Relaxed structures from a DFT study of S on P's site at the P core of the 30° Shockley partial in GaP (F-43m)

They can include metastable forms and reference structures, such as a clean host or a free molecule. Learned potentials proposed many of the starting structures, and made any amorphous part.

The defect in the dipole's cell (Ga288P287S, charge -1), relaxed in r2SCAN:
576
Lattice="20.6184 -18.908 0.9328 19.5518 18.908 -0.8187 0 0 15.4207" pbc="T T T"
P 12.017 9.043 -0.346
Ga 27.631 9.857 -0.272
P 16.527 5.888 -0.177
Ga 25.444 6.686 -0.195
P 18.742 9.033 -0.156
P 25.419 9.048 -0.197
Ga 14.26 9.822 -0.224
P 14.287 12.188 -0.197
Ga 16.58 3.525 -0.112
Ga 23.287 3.535 -0.093
P 23.227 5.896 -0.145
Ga 18.759 6.671 -0.144
Ga 20.97 9.821 -0.148
P 20.982 12.182 -0.113
Ga 16.529 12.969 -0.124
Ga 23.207 12.976 -0.139
P 23.25 15.336 -0.066
P 16.592 15.329 -0.039
Ga 18.834 16.131 -0.012
P 12.274 -0.411 0.116
Ga 14.495 0.38 0.056
Ga 25.827 -2.748 0.227
Ga 12.487 -2.739 0.255
P 30.425 -3.451 0.387
Ga 10.281 -5.975 0.458
Ga 30.408 -5.839 0.479
S 10.235 -3.557 0.465
P 8.059 -6.694 0.579
Ga 5.917 -2.76 0.699
Ga 32.693 -2.704 0.828
P 6.082 -0.404 0.837
Ga 3.882 0.404 0.917
P 39.624 -0.409 1.071
Ga 37.428 0.395 1.126
P 32.864 -0.357 1.231
P 4.075 2.767 1.156
Ga 6.34 3.541 1.226
P 6.388 5.908 1.318
Ga 33.163 3.601 1.442
P 33.201 5.951 1.476
Ga 8.644 6.657 1.492
P 10.952 2.686 1.623
P 30.951 2.887 1.609
Ga 28.759 6.736 1.61
P 28.742 9.085 1.633
Ga 10.895 9.857 1.556
Ga 13.185 3.507 1.734
P 13.153 5.878 1.658
P 26.56 5.907 1.723
Ga 15.391 6.668 1.736
P 15.384 9.034 1.716
Ga 24.301 9.818 1.742
P 17.719 2.744 1.835
P 24.405 2.748 1.837
Ga 19.942 3.528 1.846
Ga 26.614 3.543 1.775
P 19.883 5.888 1.791
Ga 22.107 6.673 1.783
P 22.081 9.032 1.775
Ga 17.62 9.819 1.769
P 17.64 12.182 1.805
P 24.298 12.174 1.777
Ga 19.873 12.973 1.823
P 28.885 -0.392 1.88
Ga 24.535 0.389 1.934
P 19.928 15.334 1.905
Ga 22.16 16.141 1.886
P 15.637 -0.401 1.994
P 22.324 -0.404 1.967
Ga 11.127 0.348 2.043
Ga 17.848 0.388 1.965
P 18.008 -16.144 2.124
Ga 20.234 -15.347 2.093
P 20.232 -3.545 2.1
Ga 15.754 -2.754 2.11
Ga 22.456 -2.761 2.105
P 20.297 -12.985 2.167
Ga 15.865 -12.184 2.221
Ga 22.53 -12.199 2.178
P 15.87 -9.827 2.242
P 22.551 -9.836 2.202
Ga 24.789 -9.056 2.246
Ga 18.092 -9.046 2.201
P 18.069 -6.687 2.182
P 24.779 -6.692 2.218
Ga 13.616 -5.913 2.247
Ga 20.293 -5.903 2.168
P 13.535 -3.557 2.195
P 26.973 -3.538 2.196
Ga 29.204 -2.711 2.238
Ga 30.937 0.628 2.24
Ga 27.016 -5.9 2.287
P 29.281 -9.866 2.388
Ga 11.412 -9.054 2.35
P 11.398 -6.689 2.378
P 31.534 -6.669 2.442
Ga 6.959 -5.948 2.545
P 6.959 -3.606 2.602
Ga 9.114 -2.735 2.585
Ga 33.786 -5.913 2.652
P 33.838 -3.55 2.737
Ga 36.104 -2.78 2.83
P 2.762 -0.398 2.841
Ga 7.178 0.395 2.8
Ga 0.554 0.4 2.904
P 36.33 -0.42 3.034
P 9.25 -0.513 3.063
Ga 34.14 0.359 3.13
P 7.452 2.74 3.167
P 34.246 2.75 3.326
Ga 32.094 6.729 3.417
Ga 9.744 3.436 3.475
Ga 29.884 3.698 3.547
P 9.766 5.833 3.457
P 29.857 6.023 3.538
P 12.014 9.039 3.51
Ga 12.004 6.655 3.558
Ga 14.255 9.823 3.631
Ga 27.629 9.829 3.586
P 14.355 2.727 3.696
P 27.726 2.758 3.695
Ga 16.58 3.527 3.743
P 16.528 5.888 3.678
P 23.227 5.889 3.708
Ga 18.759 6.671 3.711
Ga 25.444 6.68 3.658
P 18.74 9.032 3.699
P 25.414 9.036 3.658
Ga 20.968 9.819 3.707
P 14.279 12.193 3.66
P 20.978 12.18 3.742
Ga 16.522 12.97 3.735
Ga 23.201 12.973 3.721
Ga 27.8 0.374 3.823
P 21.072 2.743 3.781
Ga 23.286 3.53 3.759
P 16.578 15.332 3.825
P 23.24 15.334 3.796
Ga 18.819 16.133 3.845
P 18.996 -0.401 3.893
P 25.606 -0.405 3.899
Ga 14.536 0.372 3.933
Ga 21.203 0.385 3.881
P 21.334 -16.14 4.013
Ga 23.578 -15.348 4.024
P 16.887 -3.548 4.036
Ga 19.104 -2.758 4.012
P 12.34 -0.414 4.002
Ga 16.902 -15.351 4.067
P 16.963 -12.986 4.133
P 23.643 -12.984 4.106
Ga 19.186 -12.198 4.101
P 19.201 -9.835 4.125
Ga 21.43 -9.051 4.126
P 21.413 -6.69 4.104
Ga 16.952 -5.904 4.106
Ga 23.645 -5.91 4.13
P 23.588 -3.551 4.055
Ga 12.451 -2.76 4.144
Ga 25.817 -2.757 4.089
Ga 25.888 -12.205 4.171
P 25.916 -9.835 4.188
Ga 14.758 -9.049 4.177
P 14.736 -6.695 4.162
P 28.171 -6.669 4.241
P 30.439 -3.447 4.238
P 12.541 -9.832 4.252
Ga 28.161 -9.05 4.291
Ga 30.412 -5.836 4.332
P 8.07 -6.732 4.443
Ga 10.291 -5.968 4.353
P 10.283 -3.634 4.383
Ga 5.905 -2.761 4.574
Ga 32.728 -2.735 4.67
P 6.04 -0.397 4.722
Ga 31.003 0.625 4.721
Ga 3.852 0.403 4.804
P 39.589 -0.405 4.928
Ga 37.385 0.396 5
P 4.064 2.767 5.02
P 33.05 -0.413 5.075
Ga 6.328 3.542 5.086
P 6.384 5.907 5.179
Ga 33.183 3.607 5.273
P 33.207 5.955 5.324
Ga 8.64 6.657 5.348
P 30.985 2.87 5.424
Ga 10.892 9.857 5.411
P 10.931 2.653 5.482
P 13.146 5.862 5.511
Ga 28.753 6.733 5.494
P 28.744 9.074 5.501
Ga 13.179 3.485 5.584
Ga 26.604 3.542 5.612
P 19.886 5.889 5.644
P 26.554 5.903 5.579
Ga 15.385 6.66 5.59
Ga 22.109 6.67 5.636
P 15.38 9.027 5.569
P 22.078 9.028 5.63
Ga 17.617 9.812 5.623
Ga 24.299 9.81 5.597
P 24.291 12.164 5.633
P 29.06 -0.342 5.727
P 17.732 2.746 5.686
P 24.398 2.746 5.693
Ga 19.951 3.53 5.699
P 17.636 12.174 5.657
Ga 19.866 12.967 5.678
Ga 22.14 16.137 5.742
P 15.713 -0.41 5.836
P 22.303 -0.407 5.833
Ga 17.901 0.391 5.815
Ga 24.504 0.386 5.811
P 19.915 15.328 5.757
Ga 11.153 0.318 5.942
P 17.995 -16.142 5.982
Ga 20.224 -15.346 5.951
P 20.292 -12.983 6.022
Ga 22.526 -12.195 6.034
P 18.068 -6.687 6.037
Ga 20.29 -5.904 6.024
P 13.594 -3.578 6.037
P 20.228 -3.546 5.955
P 26.993 -3.52 6.049
Ga 15.791 -2.766 5.969
Ga 22.451 -2.763 5.961
Ga 15.869 -12.182 6.073
P 15.87 -9.826 6.096
P 22.55 -9.831 6.058
Ga 18.091 -9.045 6.056
Ga 24.789 -9.05 6.105
P 24.785 -6.684 6.075
Ga 13.628 -5.931 6.102
Ga 27.024 -5.887 6.142
Ga 29.232 -2.679 6.086
P 29.279 -9.867 6.244
Ga 11.43 -9.109 6.206
P 11.435 -6.777 6.216
P 31.53 -6.668 6.298
Ga 6.952 -5.964 6.388
Ga 9.172 -2.902 6.371
Ga 33.78 -5.912 6.516
P 6.953 -3.621 6.466
P 33.824 -3.547 6.614
Ga 36.085 -2.767 6.694
P 2.71 -0.402 6.696
Ga 7.063 0.389 6.715
Ga 0.525 0.404 6.75
P 36.259 -0.402 6.921
P 9.152 -0.612 7.046
Ga 34.051 0.422 7.046
P 7.453 2.725 7.025
P 34.23 2.788 7.193
Ga 9.756 3.44 7.336
P 9.764 5.833 7.311
Ga 32.096 6.702 7.279
Ga 29.89 3.587 7.384
P 29.873 5.944 7.387
Ga 12.005 6.655 7.41
P 12.013 9.038 7.363
Ga 27.622 9.832 7.439
P 14.372 2.733 7.543
P 27.706 2.77 7.542
P 16.532 5.892 7.531
Ga 25.44 6.673 7.515
P 25.413 9.03 7.513
Ga 14.256 9.818 7.485
P 14.282 12.185 7.512
Ga 27.874 0.417 7.619
P 21.074 2.743 7.64
Ga 16.595 3.533 7.592
Ga 23.288 3.531 7.617
P 23.224 5.889 7.565
Ga 18.762 6.673 7.565
P 18.739 9.032 7.554
Ga 20.966 9.816 7.562
P 20.97 12.176 7.598
Ga 16.524 12.966 7.586
Ga 23.192 12.965 7.574
P 23.217 15.322 7.65
P 25.66 -0.394 7.729
Ga 14.619 0.385 7.743
P 16.583 15.327 7.672
Ga 18.821 16.13 7.701
P 12.461 -0.448 7.792
P 18.998 -0.402 7.766
Ga 21.199 0.385 7.751
P 21.327 -16.137 7.868
Ga 16.899 -15.345 7.929
Ga 23.569 -15.341 7.882
P 16.904 -3.552 7.903
P 23.592 -3.544 7.909
Ga 19.114 -2.759 7.876
Ga 25.824 -2.748 7.938
P 16.958 -12.98 7.991
P 23.639 -12.979 7.962
Ga 19.183 -12.194 7.958
Ga 25.887 -12.21 8.033
P 19.2 -9.832 7.982
P 25.915 -9.839 8.047
Ga 14.756 -9.06 8.037
Ga 21.429 -9.048 7.982
P 14.74 -6.705 8.025
P 21.414 -6.686 7.96
Ga 16.954 -5.909 7.968
Ga 23.646 -5.905 7.985
Ga 12.495 -2.807 7.969
P 12.544 -9.86 8.123
Ga 28.159 -9.052 8.146
P 28.167 -6.671 8.097
P 30.425 -3.45 8.098
Ga 10.322 -6.065 8.16
Ga 30.408 -5.837 8.189
P 10.352 -3.756 8.168
P 8.072 -6.737 8.289
Ga 5.874 -2.779 8.418
Ga 32.693 -2.703 8.537
P 5.913 -0.411 8.587
Ga 3.759 0.417 8.66
P 39.597 -0.409 8.779
Ga 37.408 0.397 8.833
P 32.867 -0.356 8.942
P 4.055 2.769 8.877
Ga 6.337 3.518 8.954
P 6.386 5.89 9.038
Ga 33.163 3.601 9.159
P 33.2 5.951 9.199
Ga 8.641 6.652 9.206
P 9.216 -0.615 9.338
P 10.987 2.686 9.324
P 30.95 2.886 9.322
Ga 28.757 6.725 9.321
P 28.746 9.069 9.342
Ga 10.893 9.855 9.266
Ga 13.213 3.52 9.433
P 13.162 5.886 9.363
P 26.558 5.899 9.435
Ga 15.398 6.673 9.445
P 15.385 9.037 9.426
Ga 24.302 9.817 9.448
P 17.73 2.747 9.543
P 24.404 2.746 9.55
Ga 26.613 3.538 9.487
P 19.887 5.89 9.5
Ga 22.109 6.673 9.493
P 22.082 9.032 9.485
Ga 17.62 9.819 9.48
P 17.635 12.18 9.516
P 24.3 12.173 9.482
Ga 19.866 12.969 9.535
P 28.885 -0.392 9.592
Ga 24.534 0.387 9.649
Ga 19.95 3.532 9.555
P 19.913 15.329 9.618
Ga 22.14 16.134 9.602
P 15.692 -0.405 9.703
P 22.323 -0.404 9.688
Ga 11.319 0.354 9.663
Ga 17.886 0.392 9.681
P 17.999 -16.142 9.835
Ga 20.223 -15.342 9.807
P 20.233 -3.544 9.818
Ga 15.793 -2.762 9.825
Ga 22.457 -2.761 9.82
P 20.291 -12.981 9.878
Ga 15.863 -12.184 9.936
Ga 22.524 -12.195 9.891
P 22.548 -9.832 9.914
Ga 18.089 -9.045 9.916
P 18.069 -6.687 9.899
P 24.777 -6.69 9.93
Ga 20.292 -5.903 9.882
P 13.597 -3.576 9.899
P 26.971 -3.537 9.907
Ga 29.203 -2.711 9.948
P 15.868 -9.828 9.96
Ga 24.786 -9.054 9.961
Ga 13.626 -5.93 9.957
Ga 27.014 -5.899 9.998
Ga 9.209 -2.897 10.029
Ga 30.938 0.627 9.953
P 29.279 -9.871 10.099
Ga 11.43 -9.106 10.07
P 11.432 -6.772 10.082
P 31.532 -6.67 10.152
Ga 6.962 -5.945 10.23
P 6.981 -3.598 10.297
Ga 33.784 -5.914 10.363
P 33.835 -3.551 10.448
Ga 7.222 0.342 10.444
Ga 36.101 -2.78 10.543
P 2.678 -0.406 10.566
Ga 0.498 0.404 10.623
P 36.328 -0.421 10.75
Ga 34.139 0.358 10.845
P 7.51 2.687 10.868
P 34.244 2.749 11.042
Ga 32.094 6.731 11.146
Ga 9.79 3.434 11.189
P 9.776 5.831 11.162
P 12.016 9.042 11.219
Ga 29.885 3.698 11.261
P 29.857 6.023 11.254
Ga 12.012 6.66 11.265
Ga 14.258 9.826 11.342
Ga 27.631 9.833 11.286
P 14.365 2.743 11.401
P 27.726 2.759 11.408
Ga 16.591 3.533 11.449
P 16.533 5.893 11.388
P 23.228 5.891 11.42
Ga 18.763 6.674 11.421
Ga 25.445 6.682 11.367
P 18.744 9.035 11.409
P 25.416 9.039 11.365
Ga 20.971 9.821 11.417
P 14.279 12.194 11.371
Ga 16.522 12.97 11.447
Ga 23.204 12.976 11.423
Ga 27.801 0.375 11.536
P 21.071 2.744 11.495
Ga 23.285 3.531 11.471
P 20.981 12.182 11.451
P 16.577 15.332 11.538
P 23.255 15.334 11.498
P 12.354 -0.416 11.65
P 18.989 -0.399 11.626
P 25.606 -0.405 11.613
Ga 14.543 0.389 11.593
Ga 21.199 0.386 11.604
Ga 18.818 16.132 11.562
P 21.323 -16.137 11.725
Ga 23.568 -15.342 11.742
Ga 19.108 -2.756 11.735
Ga 16.899 -15.351 11.782
P 16.961 -12.986 11.847
P 23.638 -12.979 11.818
Ga 19.183 -12.197 11.815
P 19.2 -9.834 11.84
Ga 21.428 -9.05 11.839
P 21.413 -6.689 11.818
Ga 16.953 -5.902 11.827
Ga 23.644 -5.908 11.843
P 16.893 -3.545 11.767
P 23.588 -3.549 11.769
Ga 12.464 -2.769 11.798
Ga 25.817 -2.756 11.802
Ga 25.888 -12.213 11.888
P 25.916 -9.84 11.9
Ga 14.757 -9.047 11.898
P 14.736 -6.693 11.885
P 30.438 -3.448 11.948
P 12.54 -9.83 11.995
Ga 28.161 -9.052 12.001
P 28.171 -6.671 11.951
Ga 10.294 -5.966 11.984
Ga 30.412 -5.837 12.042
P 10.295 -3.628 11.976
P 8.074 -6.727 12.133
Ga 5.922 -2.752 12.262
Ga 32.728 -2.736 12.381
P 6.036 -0.391 12.383
Ga 31.004 0.624 12.434
Ga 3.848 0.397 12.463
P 39.579 -0.407 12.66
Ga 37.379 0.394 12.723
P 4.075 2.759 12.719
P 33.051 -0.415 12.79
Ga 6.356 3.5 12.79
P 6.395 5.88 12.88
Ga 33.183 3.607 12.99
P 33.208 5.955 13.047
P 30.985 2.871 13.138
Ga 8.646 6.651 13.055
Ga 10.893 9.856 13.121
P 10.977 2.693 13.191
P 13.161 5.887 13.221
Ga 28.754 6.745 13.205
P 28.741 9.092 13.21
P 9.094 -0.541 13.311
Ga 13.2 3.519 13.294
Ga 26.605 3.547 13.323
P 26.556 5.911 13.291
Ga 15.397 6.673 13.3
Ga 22.109 6.673 13.347
P 15.388 9.037 13.279
P 22.083 9.032 13.34
Ga 17.624 9.819 13.334
Ga 24.303 9.818 13.303
P 24.3 12.174 13.336
P 29.062 -0.342 13.438
P 17.722 2.747 13.4
P 24.398 2.749 13.405
Ga 19.945 3.529 13.412
P 19.886 5.889 13.356
P 17.644 12.18 13.368
Ga 19.875 12.972 13.388
Ga 22.162 16.14 13.446
Ga 11.18 0.348 13.55
Ga 17.85 0.39 13.534
Ga 24.504 0.389 13.525
P 19.932 15.332 13.466
P 15.636 -0.397 13.559
P 22.303 -0.405 13.55
P 17.994 -16.144 13.695
Ga 20.222 -15.346 13.664
P 20.292 -12.983 13.735
Ga 22.526 -12.195 13.747
Ga 20.291 -5.903 13.738
P 13.552 -3.556 13.745
P 20.229 -3.545 13.675
Ga 15.767 -2.751 13.683
Ga 22.452 -2.762 13.677
Ga 15.869 -12.18 13.789
P 15.871 -9.825 13.814
P 22.552 -9.831 13.769
Ga 18.092 -9.044 13.771
Ga 24.79 -9.049 13.813
P 18.068 -6.686 13.754
P 24.786 -6.684 13.784
Ga 13.62 -5.912 13.814
P 26.995 -3.52 13.76
Ga 9.135 -2.751 13.845
Ga 29.233 -2.679 13.797
Ga 11.412 -9.053 13.93
P 11.399 -6.687 13.927
Ga 27.026 -5.888 13.852
P 29.28 -9.871 13.952
P 31.53 -6.669 14.009
Ga 6.96 -5.947 14.074
Ga 33.781 -5.912 14.228
P 6.985 -3.607 14.164
P 33.825 -3.548 14.326
Ga 36.087 -2.768 14.408
P 2.758 -0.401 14.399
Ga 7.247 0.373 14.354
Ga 0.56 0.4 14.465
P 36.261 -0.404 14.642
P 7.486 2.721 14.74
Ga 34.053 0.418 14.762
P 34.233 2.784 14.905
Ga 9.768 3.45 15.042
P 9.772 5.842 15.019
Ga 32.089 6.724 14.99
Ga 29.891 3.594 15.094
P 29.872 5.953 15.097
Ga 12.01 6.662 15.122
Ga 27.877 0.42 15.329
P 14.349 2.735 15.261
P 27.707 2.774 15.252
P 25.664 -0.393 15.438
P 21.071 2.745 15.351
P 18.972 -0.4 15.474
Ga 21.183 0.386 15.46
P 21.339 -16.139 15.574
Ga 16.901 -15.347 15.641
Ga 23.583 -15.348 15.584
P 16.881 -3.545 15.615
P 23.596 -3.544 15.62
Ga 19.099 -2.757 15.587
P 16.962 -12.983 15.702
P 23.645 -12.985 15.669
Ga 19.186 -12.197 15.67
Ga 25.893 -12.213 15.73
P 19.204 -9.834 15.693
P 25.918 -9.841 15.75
Ga 14.753 -9.048 15.748
Ga 21.432 -9.049 15.693
P 14.729 -6.691 15.736
P 21.418 -6.688 15.671
Ga 16.948 -5.902 15.678
Ga 23.649 -5.905 15.695
P 12.532 -9.826 15.834
P 28.169 -6.673 15.807
Ga 28.161 -9.054 15.854
